Calculated properties

formula & symmetry & case & functional & result \\
\hline
PtTe & R-3m & - & r2SCAN+D4 & bulk modulus 65 GPa \\
X2-Y$_2$SiO$_5$ & No. 15 & carriers: electrons & HSE06 with spin-orbit coupling where it matters, at 300 K & density of states effective mass for electrons m$_{de}$ with the HSE06 hybrid functional 0.56 mₑ \\
LiNiBi & P-62m & - & DFT (r2SCAN) & density 8.39 g/cm³; decomposition energy ΔE$_d$ (compound minus competing phases) 123 meV atom⁻¹; atomisation energy per atom 3.00 eV atom⁻¹; DOS at E$_F$ 0.45 per eV per atom \\
Mg2SnO4 & P4122 & - & DFT (r2SCAN) & cell volume per atom 12 Å3/atom \\
MgBe$_2$S$_3$ & No. 9 & - & DFT (r2SCAN) & bulk modulus 82 GPa \\
CoPtH & No. 123 & - & DFT (r2SCAN) & bulk modulus 199 GPa \\
Cu2InAlS4 & I-4 & - & r2SCANh & cell volume per atom 20 Å3/atom \\
V$_3$(PO$_4$)$_2$ & No. 14 & - & r2SCAN+U & cell volume per atom 12 Å3/atom \\
weberite-type Ca$_2$Sb$_2$O$_7$ & - & H interstitial (H$_\text{i}$) & r2SCAN, against HSE06's band edges & donor transition level below the conduction band minimum 0.06 eV; depth of the defect's deepest level from the nearer band edge 0.06 eV; H⁺ interstitial formation energy at the top of the valence band (chemical potential from H$_2$ gas) -2.01 eV \\
Ni3Si & P63/mmc & (30-31) surface, no spin & DFT (r2SCAN) & workfunction 4.9 eV \\
BaAg$_2$SiSe$_2$S$_2$ & No. 5 & - & DFT (r2SCAN) & cell volume per atom 25 Å3/atom \\
Ca4CdO5 & C2/m & - & hybrid DFT (HSE06) & minimum direct CB1–CB2 splitting near the CBM (HSE06, up to 5 eV) 2.17 eV \\
Hg3Ti5Br10 & P3m1 & - & hybrid DFT (HSE06) & theoretical E$_g$ 0.1 eV \\
Sr$_{23}$AgZr$_4$O$_{32}$ & No. 65 & - & PBE0 & formation energy from the elements -2.9 eV atom⁻¹ \\
Tl$_3$InTiGeO$_{10}$ & No. 11 & - & hybrid DFT (HSE06) & theoretical E$_g$ 1.5 eV \\
Ca$_4$N$_2$F & No. 166 & - & DFT (r2SCAN) & theoretical E$_g$ 0.0 eV \\